Computed values

Compound; Symmetry; Case; Theory; Remark; Surface energy per unit area [J/m²]
Mg-Ag-In compound Mg8Ag2In; No. 44; (010) slab, 7.1 Å slab; DFT-HSE06; doubtful: it includes the strain energy of another functional's geometry; 0.74
K2NiF4-type Cs2AgF4(100) surface; No. 139; 11.1 Å slab; DFT (LDA); -; 0.38
Ti-Ru compound Ti5Ru; No. 123; (110) slab, 8.5 Å slab; DFT-PBEsol; -; 1.96
YGaSe2 (yttrium gallium selenide); No. 166; (11-20) slab, 8.1 Å slab; DFT-PBEsol; -; 0.67
Ni5Si (nickel silicide); No. 65; (010) slab, 5.1 Å slab; DFT-r2SCAN; -; 2.51
YSc4AlN6 (yttrium scandium aluminum nitride); No. 12; (100) slab, 9.5 Å slab; DFT-PBEsol; doubtful: the cell's symmetry or starting geometry may have kept it from a lower structure; 2.72
Ni-Al compound NiAl4; No. 139; (110) slab, 7.8 Å slab; HISS; doubtful: it includes the strain energy of another functional's geometry; 1.46
Ag1 As1 Ba1 Te3(110) surface; No. 11; 11.6 Å slab; vdW-DF-cx; doubtful: it includes the strain energy of another functional's geometry; 0.49
ZrPd2Au; I4/mmm; (100) surface, 6.0 Å film; EAM (force field); -; 1.45
Nb-Ir compound NbIr; No. 51; (100) slab, 13.7 Å slab; PET-OMAD-S (machine-learned potential); -; 2.39
Cd1 Ge1 Na2 O4(100) surface; No. 82; 5.1 Å slab; DFT-r2SCAN; -; 0.82
InGaO2 (indium gallium oxide); No. 166; (10-10) slab, 4.3 Å slab; DFT-PBEsol; -; 1.05